Ga2I6 in the solid state, molecular crystal, space group P21/c, Z = 2 in the primitive cell by rev-vdW-DF2 → density 4.654 g/cm³, lattice constant along the unique axis 5.982 Å, lowest optical phonon wavenumber at Γ 20 cm-1
HfO2 (polar orthorhombic, Pca2_1) co-doped with Y on 6.25% and Ti on 3.12% of cation sites, with charge-compensating vacancies on 1.56% of the O sublattice, zero pressure, one Hf29Y2TiO63 SQS by r2SCAN+rVV10 → density 9.957 g/cm³, effective polar phonon frequency 299 cm-1
monoclinic Hf0.5Zr0.5O2, space group P21/c, with Y on 3.12% and Ta on 3.12% of cation sites, zero pressure, one Hf15Zr15YTaO64 SQS by r2SCAN+rVV10 → density 7.988 g/cm³, effective polar phonon frequency 345 cm-1
solid C16H48O2Si8 (SMILES C[Si](C)(C)O[Si]1(C)[Si](C)(C)[Si](C)(C)[Si](C)(O[Si](C)(C)C)[Si](C)(C)[Si]1(C)C), molecular crystal, space group P21/c, Z = 2 in the primitive cell by rev-vdW-DF2 → density 1.079 g/cm³, lattice constant along the unique axis 10.782 Å
monoclinic (P21/c) HfO2 with Ce on 6.25% of the cation sites, clamped to the polar phase's (001) plane at +1% biaxial strain, in its own lowest orientation, one quasi-random Hf30Ce2O64 cell by r2SCAN+rVV10 → density 9.900 g/cm³, effective polar phonon frequency 329 cm-1
cubic RhSi [P213, #198], randomly distributed substitutional Si on Rh sites, concentration 12% on the rhodium sublattice, 6.2 per 100 sites overall by PBEsol (remark: the lattice partly rebuilt itself on relaxing; a cell changed shape, which a film might not allow; not fully relaxed) → density 7.61 g/cm³, volume change from the perfect crystal with as many sites (uncertain by 0.5 points or more) 3.9 %
cubic NiSi2 [Fm-3m, #225], randomly distributed substitutional Ge on Si sites, concentration 9% on the silicon sublattice, 5.8 per 100 sites overall by PBEsol → density 5.12 g/cm³, volume change from the perfect crystal with as many sites (uncertain by 0.5 points or more) 1.4 %
tetragonal (P42/nmc) Hf0.5Zr0.5O2 with Sc on 6.25% of the cation sites and compensating vacancies on 1.56% of the O sites, clamped to the polar phase's (111) plane at +1% biaxial strain, in its own lowest orientation, one quasi-random Hf15Zr15Sc2O63 cell by r2SCAN+rVV10 (remark: the tetragonal cell is distorted, and is tetragonal only on average) → density 7.972 g/cm³, effective polar phonon frequency 219 cm-1
wurtzite Al0.67Sc0.33N with Ca on 8.33% of the cation sites and O on 8.33% of the anion sites, zero pressure, one Al28Sc16Ca4N44O4 SQS by r2SCAN+rVV10 → density 3.351 g/cm³, effective polar phonon frequency (perpendicular to c) 578 cm-1, effective polar phonon frequency (along c) 467 cm-1
wurtzite AlN, (0001) film at +2% biaxial strain by r2SCAN+rVV10 → density 3.191 g/cm³, effective polar phonon frequency (perpendicular to c) 646 cm-1, effective polar phonon frequency (along c) 599 cm-1
polar orthorhombic (Pca21) Hf0.75Zr0.25O2 with Ga on 6.25% of the cation sites and compensating vacancies on 1.56% of the O sites, stress-free, one quasi-random Hf23Zr7Ga2O63 cell by r2SCAN+rVV10 → density 9.221 g/cm³, effective polar phonon frequency 295 cm-1
wurtzite Zn0.67Mg0.33O with Zr on 2.08% of the cation sites and compensating vacancies on 2.08% of the cation sites, stress-free, one quasi-random Zn30Mg16ZrO48 cell by r2SCAN+rVV10 → density 4.732 g/cm³, effective polar phonon frequency (perpendicular to c) 437 cm-1, effective polar phonon frequency (along c) 354 cm-1
wurtzite Al0.83Sc0.17N with In on 8.33% of the cation sites, stress-free, one quasi-random Al36Sc8In4N48 cell by r2SCAN+rVV10 → density 3.761 g/cm³, effective polar phonon frequency (perpendicular to c) 621 cm-1, effective polar phonon frequency (along c) 539 cm-1
monoclinic ZrO2, space group P21/c, with Ti substituted on 12.5% of the cation sublattice, in-plane lattice fixed to the polar phase's (001) plane at +2% biaxial strain, most stable orientation of this phase, one Zr28Ti4O64 special quasirandom structure by r2SCAN+rVV10 → density 5.654 g/cm³, effective polar phonon frequency 336 cm-1
tetragonal (P42/nmc) ZrO2 with Sc on 6.25% of the cation sites and compensating vacancies on 1.56% of the O sites, clamped to the polar phase's (111) plane at +1% biaxial strain, in its own lowest orientation, one quasi-random Zr30Sc2O63 cell by r2SCAN+rVV10 → density 5.884 g/cm³, effective polar phonon frequency 206 cm-1
tetragonal Mo2N [I41/amd, #141], randomly distributed substitutional Al on Mo sites, concentration 5% on the molybdenum sublattice, 3.1 per 100 sites overall by PBEsol (remark: the perfect host distorts too; even the perfect host changes shape in PBEsol, so it may not keep this structure) → density 9.37 g/cm³, volume change from the perfect crystal with as many sites (uncertain by 0.5 points or more) -0.9 %
monoclinic (P21/c) ZrO2 with N on 1.56% of the anion sites and F on 1.56% of the anion sites, relaxed lattice, Zr32O62NF simulation cell by r2SCAN+rVV10 → density 5.820 g/cm³, effective polar phonon frequency 351 cm-1
wurtzite AlN with Mg on 16.7% of the cation sites and Ta on 8.33% of the cation sites, (0001) film at -1% biaxial strain, one quasi-random Al36Mg8Ta4N48 cell by r2SCAN+rVV10 → density 4.080 g/cm³, effective polar phonon frequency (perpendicular to c) 647 cm-1, effective polar phonon frequency (along c) 584 cm-1
solid Zn(C10H23B2N2)2 (C10H23B2N2 has SMILES CB1[C-](C)B(C)N(C(C)C)N1C(C)C), molecular crystal, space group P-1, 3 formula units per primitive cell, an ordered model of a disordered crystal by rev-vdW-DF2 → density 1.168 g/cm³
polar orthorhombic (Pca21) Hf0.5Zr0.5O2 with Mg on 6.25% of the cation sites and compensating vacancies on 3.12% of the O sites, (001) film at +2% biaxial strain, one quasi-random Hf15Zr15Mg2O62 cell by r2SCAN+rVV10 → density 7.675 g/cm³, effective polar phonon frequency 281 cm-1
tetragonal (P42/nmc) ZrO2 with Al on 6.25% of the cation sites and compensating vacancies on 1.56% of the O sites, clamped to the polar phase's (001) plane at -3% biaxial strain, in its own lowest orientation, one quasi-random Zr30Al2O63 cell by r2SCAN+rVV10 → density 6.025 g/cm³, effective polar phonon frequency 248 cm-1
amorphous Ir80C20, melt-quenched by PBEsol (remark: some light atoms bonded to each other; not fully relaxed; a learned potential made the glass) → density 19.2 g/cm³
Hf0.5Zr0.5O2 (polar orthorhombic, Pca2_1) co-doped with Al on 6.25% and Ce on 3.12% of cation sites, with charge-compensating vacancies on 1.56% of the O sublattice, zero pressure, one Zr15Hf14Al2CeO63 SQS by r2SCAN+rVV10 → density 7.889 g/cm³, effective polar phonon frequency 297 cm-1
cubic Al3Sc [Pm-3m, #221], randomly distributed substitutional Al on Sc sites, concentration 48% on the scandium sublattice, 12.0 per 100 sites overall by PBEsol → density 2.90 g/cm³, volume change from the perfect crystal with as many sites (uncertain by 0.5 points or more) -0.9 %